Computed values

When monoclinic Ge2MnO6Zn (space group C2/c) is calculated with r2SCAN+U, the Bader partial charge averaged over Zn sites is 1.35 e, the Bader partial charge averaged over Mn sites is 1.58 e, the Bader partial charge averaged over Ge sites is 2.49 e and the Bader partial charge averaged over O sites is -1.32 e. We ran r2SCAN+rVV10 on hexagonal La6PdTe2 (space group P-62m) and found that its Bader partial charge averaged over La sites is 0.82 e, its Bader partial charge averaged over Pd sites is -1.85 e and its Bader partial charge averaged over Te sites is -1.54 e. When monoclinic BiIrLa3O (space group P21/m) is calculated with r2SCAN+rVV10, the Bader partial charge averaged over La sites is 1.59 e, the Bader partial charge averaged over Ir sites is -1.84 e, the Bader partial charge averaged over Bi sites is -1.57 e and the Bader partial charge averaged over O sites is -1.36 e. When orthorhombic CrIrNi14 (space group Amm2) is calculated with DFT (r2SCAN), the Bader partial charge averaged over Cr sites is 0.88 e, the Bader partial charge averaged over Ni sites is -0.01 e and the Bader partial charge averaged over Ir sites is -0.76 e.